DFT results

At the r²SCAN level, a dilute Sb dopant in body-centered cubic molybdenum shows a heat of solution of Sb on Mo's site of 0.64 eV, a heat of solution of Sb on Mo's site at saturation of 0.64 eV and a change of volume by one atom of Sb on Mo's site of 3.6 Å³.

At the G0W0 from r2SCAN level, KAlTe₂ (I4/mcm, no. 140) (start: r²SCAN) shows a least direct gap by G0W0 from r2SCAN of 3.17 eV and an excess of the least direct gap over the band gap by G0W0 from r2SCAN of 0.13 eV.

At the r²SCAN level, Cu₂MgSiSe₃S (Cm, no. 8) (remark: no self-trapped carrier was found) shows a hole self-trapping energy of 0.00 eV.

According to QSGW with the vertex, spinel zinc aluminum sulfide has a band gap by QSGW with the vertex of 4.25 eV and a least direct gap by QSGW with the vertex of 4.28 eV. Measurements on ZnAl2S4 (Fd-3m) find a band gap of 3.42 eV (spinel).

At the r2SCANh level, InMo₃Se₃ (P6₃/m, no. 176) shows a magnetic moment of 0.00 μB/atom.

According to r²SCAN, orthorhombic caustic soda has a magnetic moment of 0.00 μB/atom.

At the rev-vdW-DF2 level, Sr2LaN2 (R-3m) shows a volume of 24.5 Å³/atom.

According to r²SCAN, IrCuBe₂ (Fm3̄m, no. 225) has a shear modulus of 79 GPa and a Young's modulus of 211 GPa.

At the r2SCAN+rVV10 level, BaPb₂As₂ (R3̄m, no. 166) shows a bulk modulus of 37 GPa.

At the HSE06 level, NiWO4 (P2/c) shows a formation energy of -1.96 eV/atom. As measured, NiWO4 (P2/c) has a formation enthalpy of -1128.4 kJ/mol (298 K).

At the PBEsol level, Sc₃MgRu₂ (P4/mmm, no. 123) shows a formation energy of -0.44 eV/atom.

According to r²SCAN, the (001) YPdCd₂ surface (Cmcm, no. 63) has a work function of 3.80 eV.

According to r²SCAN, Y₄Ag₃In (R3̄m, no. 166) has a bulk modulus of 69 GPa.

According to r²SCAN, Y₃TlN (Pm3̄m, no. 221) has a magnetic moment of 0.00 μB/atom.

At the r²SCAN level, rhombohedral barium cerium oxide (R3̄c, no. 167) shows a magnetic moment of 0.00 μB/atom.

According to optB88-vdW, 2H-tungsten(IV) selenide has a barrier to sliding of 2.44 meV/Å² and a barrier to sliding, at the harder gap if there are two of 2.44 meV/Å².

At the HSE06 level, alpha-SrCN2 (Pnma) shows a theoretical least direct gap of 5.48 eV and a theoretical band gap with spin-orbit coupling of 4.84 eV.

At the r2SCAN+rVV10 level, Ta₄Ga₂N (Pbam, no. 55) shows a shear modulus of 116 GPa and a Young's modulus of 294 GPa.

At the r2SCAN+D4 level, Cd₂TeI₃ (P2₁/c, no. 14) shows a volume of 38.9 Å³/atom.

At the r2SCAN+U level, the (012) Ca₂FeSbO₆ surface (P2₁/c, no. 14) shows a surface energy of 1.54 J/m2.

At the r²SCAN level, LuPt₈ (I4/mmm, no. 139) shows a shear modulus of 81 GPa and a Young's modulus of 219 GPa.

At the an independent-particle absorption spectrum (r2SCAN, shifted to HSE06's gap) level, Hf₃GeO₈ (I4̄2m, no. 121) (gap: HSE06, wavelength: 589, thickness: 500) shows a theoretical height of the onset of absorption above the band gap of 0.21 eV, a refractive index at 589 nm of 2.08 and a birefringence at 589 nm of 0.067.

At the the study of adsorption in HSE06 (starting from r2SCAN's structures) level, the (001) YTiNi surface (P4/nmm, no. 129) shows an adsorption energy of H by HSE06 of -0.912 eV.

According to r2SCAN+rVV10, the (100) Ag₂GeS₃ surface (Cmc2₁, no. 36) has an ionization potential of 5.91 eV.

According to r²SCAN, ScNi₄Zn (F4̄3m, no. 216) has a formation energy of -0.38 eV/atom.

According to r2SCAN+rVV10, CdSe (P4/nmm) has a theoretical band gap of 1.32 eV. In experiments on CdSe (hexagonal, P63mc), the band gap is 1.75 eV (293 K).

According to r2SCAN+rVV10, Nb₂MoO₆ (P4₂/mnm, no. 136) has a density-of-states mass of the electrons of 1.56 mₑ, a density-of-states mass of the holes of 2.70 mₑ, an electrons' least distance to the next band, among the states near their edge of 0.56 eV, an electron mass in the lightest direction of 0.95 mₑ, an electron mass in the heaviest direction of 1.19 mₑ and a distance from the electrons' edge to the other spin's of 0.00 eV.

According to r²SCAN, Pd₃Pb₂As (Cmc2₁, no. 36) has a density of 11.11 g/cm³, an energy above competing phases of -40 meV/atom, a cohesive energy of 3.82 eV/atom and a states at Fermi level of 0.30 per eV per atom.

According to r²SCAN, a neutral Li vacancy in layered Li2MnO3 (C2/m) has a change of the net moment by a vacancy of 0.85 μB.

According to r²SCAN, Ru₃AuAl₄ (P4/mmm, no. 123) has a magnetic moment of 0.00 μB/atom.

At the r²SCAN level, interstitial H (Hᵢ) in antifluorite dimagnesium germanide (remark: may include the filling of a band) shows a binding energy of one added H atom of -1.38 eV.

At the r²SCAN level, Rh₃AuZn₄ (Pmmm, no. 47) shows a density of 11.54 g/cm³, an energy above competing phases of 7 meV/atom, a cohesive energy of 3.61 eV/atom and a states at Fermi level of 0.29 per eV per atom.